DFT results

ωB97X-D3(BJ) predicts that gaseous GeMe3(OCH2CF3)⁺ (doublet, cation of: trimethyl(2,2,2-trifluoroethoxy)germane) has a ∠(C–Ge–O)_max of 117 °.